In-Ga-Zn oxide (amorphous, 3:2:1 metal atomic ratio), In atom (with a share of the trapped electrons; neighbours O at 2.16, 2.18, 2.21 and 2.37 Å; nearest metal In at 2.92 Å; 2.87 Å from the defect) at interstitial H (charge -1; as a hydroxyl; nearest metals Ga at 2.4 Å, In at 2.8 Å, In at 2.9 Å, In at 3.1 Å and Ga at 3.1 Å) | r2SCAN (remark: not checked against measurements; a learned potential made the glass; metals trap two of the electrons, and in HSE06 such forms are almost never as stable as charge +1; includes a lasting rearrangement of the glass; without the cell's charged background, about 0.2 eV higher per unit of positive charge; with the core hole its sign may differ) | initial-state ΔBE(In 1s) vs. the In mean in the defect-free film: 0.32 eV | ΔEB(In 1s, initial state) with respect to the same site in the defect-free cell: 0.23 eV
CdMe2 adsorbed on α-cristobalite SiO2(101) with 4.9 single silanols per nm², molecular adsorbate, areal density 0.61 nm⁻² | HSE06-D3//r2SCAN+rVV10 (remark: the same calculation in r2SCAN+rVV10 missed its lab check) | adsorption energy E_ads (negative = exothermic): -0.58 eV
gas-phase reaction ScCl3(py) → ScCl3 + pyridine, py: pyridine | a collision-limit estimate on PBE0-D3(BJ) (remark: not checked against measurements) | log10(k∞,max/s⁻¹) at 200 °C: -0.9 | log10(k∞,max/s⁻¹) at 300 °C: 2.3 | log10(k∞,max/s⁻¹) at 400 °C: 4.5
a free-standing (100) film of 8 cation layers cut from cubic (Fm-3m) HfO2, bare, held to its symmetry | r2SCAN+rVV10 (remark: not checked against measurements; keeps its phase only while its symmetry is held) | average Bader charge per cation in cation layer 1 from each surface, both sides averaged: 2.55 e | average Bader charge per cation in cation layer 2 from each surface, both sides averaged: 2.69 e | average Bader charge per cation in cation layer 3 from each surface, both sides averaged: 2.69 e | average Bader charge per cation in cation layer 4 from each surface, both sides averaged: 2.70 e
In-Ga-Zn oxide (amorphous, 1:4:1 metal atomic ratio), 11 non-hydroxyl O atoms (those within 4 Å of the defect) at interstitial H (charge +1; as a hydroxyl; nearest metals Ga at 2.4 Å, Ga at 2.6 Å, In at 2.6 Å, Ga at 2.8 Å and Ga at 2.9 Å) | r2SCAN (remark: not checked against measurements; a learned potential made the glass; includes a lasting rearrangement of the glass; without the cell's charged background, about 0.2 eV higher per unit of positive charge) | average initial-state O 1s BE shift vs. the same atoms in the defect-free cell: 0.06 eV
gas-phase protolysis Ru(CH3)Cp(CO)2 + N2H4 → Ru(NH2NH)Cp(CO)2 + CH4 | PW6B95-D3(BJ)//ωB97X-D3(BJ) (remark: the same calculation in ωB97M-V missed its lab check on transition metals' reaction enthalpies) | enthalpy of reaction at 298 K: -0.9 kJ/mol
a-WO3 with 4.1 OH/nm² (W native oxide model), reaction HfCp(OMe)3 → Hf(C5H5)(OMe)2* + OMe* (HfCp(OMe)3 = (cyclopentadienyl)trimethoxohafnium), surface cell area 1.46 nm² | optB88-vdW//r2SCAN+rVV10 (remark: not checked against measurements; one patch of a glass that a learned potential made; other bonds change too) | reaction energy from the separated reactants to the adsorbed products: -1.77 eV
CH3C(CH)O_ads on cobalt (0001) | rev-vdW-DF2 (remark: this method missed its lab check) | formation energy relative to CH4(g), H2O(g) and H2(g): 2.56 eV
substitutional nitrogen impurity (N_O) in amorphous In-Ga-Zn-O of composition In:Ga:Zn = 2:2:1, O site originally coordinated by Ga (1.86 Å) and two In (2.09 and 2.23 Å) | HSE06 (remark: a learned potential made the glass; not checked against measurements, and a related check on crystals missed; a single hole may be bound too weakly; one site in one model; includes a lasting rearrangement of the glass) | correlation energy U: 0.34 eV
gallium-doped SiGe (F-43m) with a dopant concentration of 3.7×10²⁰ atoms/cm³ (1.56% of the silicon replaced), atomically ordered alloy, neutral dopants on a regular lattice, r2SCAN cell of the dopant-free crystal, SOC off | LAK on r2SCAN geometries (remark: not checked against measurements) | VBM position above EF in the charged, jellium-compensated undoped cell with the same hole count: 0.187 eV
Σ9 (111)/(-1-15)[1-10] asymmetric tilt grain boundary in bcc Ta | r2SCAN + Landauer transport (remark: this method missed its lab check; may depend on the cell's size; may not be converged) | resistance–area product (RA): 1.10 fΩ m² | R̄ (incident from (111) grain): 65.2 % | R̄ (incident from (-1-15) grain): 66.3 % | conductance per area from the Landauer formula: 0.5957 ×10¹⁵ S/m²
the gas-phase reaction Al(NMe2)2(OH) → Al(NMe2)2 + OH | a collision-limit estimate on ωB97M(2)//PBE0-D3(BJ) (remark: not checked against measurements) | log10(k∞,max/s⁻¹) at 200 °C: -41.6 | log10(k∞,max/s⁻¹) at 300 °C: -31.3 | log10(k∞,max/s⁻¹) at 400 °C: -24.0